First-principles data

compound & system & theory & remark & mean metal–ligand bond distance ⟨d⟩ in metal layer 1 numbered from the surface and averaged over the two faces [angstrom] & mean metal–ligand bond distance ⟨d⟩ in metal layer 2 numbered from the surface and averaged over the two faces [angstrom] & mean metal–ligand bond distance ⟨d⟩ in metal layer 3 numbered from the surface and averaged over the two faces [angstrom] & mean metal–ligand bond distance ⟨d⟩ in metal layer 4 numbered from the surface and averaged over the two faces [angstrom] & mean metal–ligand bond distance ⟨d⟩ in metal layer 5 numbered from the surface and averaged over the two faces [angstrom] & mean metal–ligand bond distance ⟨d⟩ in metal layer 6 numbered from the surface and averaged over the two faces [angstrom] \\
\hline
a free-standing (201) film of 12 cation layers cut from antipolar orthorhombic (Pbca) Hf0.5Zr0.5O2 & indexed on a 10.0 × 5.2 × 5.1 Å cell, Hf and Zr in alternate planes, bare & r2SCAN+rVV10 & not checked against measurements & 2.054 & 2.141 & 2.157 & 2.143 & 2.140 & 2.142 \\